wz-Al$_{0.67}$Sc$_{0.33}$N:Ca,Hf with 4.17% Ca and 4.17% Hf as percentages of all cation sites (stress-free, Al$_{28}$Sc$_{16}$Hf$_{2}$Ca$_{2}$N$_{48}$ SQS supercell, one configuration) was studied in DFT (LDA), where its longitudinal sound speed along c at open circuit equals 7.80 km/s. wurtzite Zn$_{0.67}$Mg$_{0.33}$O with gallium substituted on 8.33% of cation sites and a compensating cation-vacancy concentration of 4.17% of cation sites (stress-free, Zn$_{26}$Mg$_{16}$Ga$_{4}$O$_{48}$ SQS supercell, one configuration) was studied in DFT-r2SCAN (remark: not checked against measurements), where its longitudinal sound speed along c at open circuit equals 6.35 km/s. wz-GaN:Be,Si with 4.17% Be and 4.17% Si as percentages of all cation sites (stress-free, Ga$_{44}$Be$_{2}$Si$_{2}$N$_{48}$ SQS supercell, one configuration) was studied in DFT (LDA) (remark: not checked against measurements), where its longitudinal sound speed along c at open circuit equals 8.29 km/s. Within DFT-HSE06, wurtzite GaN with 16.7% Fe on the cation sublattice (stress-free, Ga$_{40}$Fe$_{8}$N$_{48}$ SQS supercell, one configuration) (remark: not checked against measurements; an electronic state is unsure) is found to have a longitudinal sound speed along c at open circuit of 8.00 km/s. wz-GaN:Mg,Si with 8.33% Mg and 8.33% Si as percentages of all cation sites ((0001) thin film under +2% biaxial strain, one quasirandom Ga$_{40}$Mg$_{4}$Si$_{4}$N$_{48}$ supercell) was studied in DFT (LDA) (remark: not checked against measurements), where its longitudinal sound speed along c at open circuit equals 7.95 km/s.